Task: estimate the LAK on r2SCAN geometries result for an O atom (bonded to 1 In, 1 Ga and 1 Zn; 3.14 Å from the defect) at an O vacancy (charge 0; the missing O was bonded to 1 In, 1 Ga and 1 Zn; nearest metals Ga at 1.6 Å, In at 2.4 Å, Zn at 2.5 Å, Zn at 2.8 Å and In at 3.0 Å) in a-InGaZnO₄ cooled at a rate of 270 × 10¹² K/s (remark: such values missed their lab check; a learned potential made the glass; it may ionize in a larger cell).
Answer: ¹⁷O quadrupolar coupling constant C_Q 3.66 MHz